DFT results

| formula | symmetry | theory | formation energy [eV per atom] |
|---|---|---|---|
| K2PdBr4Cl2 | No. 139 | r²SCAN+rVV10 | -1.22 |